[DFT-PBE] CaCu5-type Cu5La (remark: doubtful: it includes the strain energy of another functional's geometry): formation energy from the elements = -0.14 eV atom⁻¹; vs experiment: formation enthalpy = -75.7 kJ/mol, or -0.131 eV/atom (298 K)
[DFT (LDA)] Sn2BiNbO6 (R3) (remark: doubtful: it includes the strain energy of another functional's geometry): formation energy from the elements = -1.90 eV atom⁻¹
[r²SCAN+D3(BJ)] lithium lanthanum silicide (LiLa5Si4) (Amm2, orthorhombic) (remark: doubtful: it includes the strain energy of another functional's geometry): formation energy from the elements = -0.60 eV atom⁻¹
[rev-vdW-DF2] Sc2Ge2S5 (P-3m1, trigonal), isolated sheet, 1-layer: formation energy from the elements = -1.24 eV atom⁻¹